{"formula": "Sc3RuGe3", "sg": "C2/m", "xc": "DFT-r2SCAN", "V/N [Å³/atom]": 18.4}
{"formula": "Ca3Fe2Mo2O12", "sg": "P1", "xc": "r²SCAN+U", "electron m* at 6° relative to [111] [mₑ]": 1.1, "electron m* at 14° relative to [01−1] [mₑ]": 3.8, "electron m* at 17° relative to [1−10] [mₑ]": 8.5}
{"formula": "Ti3NiBi", "sg": "P2_1/m", "xc": "DFT-r2SCAN", "Ti 3d projected DOS at the Fermi level (states/eV per Ti atom)": 0.73, "Ni 3d projected DOS at the Fermi level (states/eV per Ni atom)": 0.27, "Bi 6s projected DOS at the Fermi level (states/eV per Bi atom)": 0.010, "Bi 6p projected DOS at the Fermi level (states/eV per Bi atom)": 0.10}
{"formula": "Nb2CoPt9", "sg": "P4/mmm", "xc": "DFT-r2SCAN", "avg. Bader charge (Nb) [e]": 1.73, "avg. Bader charge (Co) [e]": 0.70, "avg. Bader charge (Pt) [e]": -0.46}